DFT results

ωB97X-D3(BJ) predicts that the homogeneous gas reaction in which Ru(CH₂CHCHCH₂)(CO)₂ oxidatively adds CH₃CH₂I to afford Ru(CH₂CHCHCH₂)(C₂H₅)I(CO)₂ (remark: the path may end in a higher isomer of the product) has a r(C···I) in the product (cleaved bond) of 4.89 Å, a MBO of the broken C–I bond in the product of 0.06, a d(Ru–C) of the new bond in the product of 2.14 Å, a product Mayer bond order for the newly created Ru–C bond of 0.89, a d(Ru–I) of the new bond in the product of 2.75 Å and a product Mayer bond order for the newly created Ru–I bond of 0.81.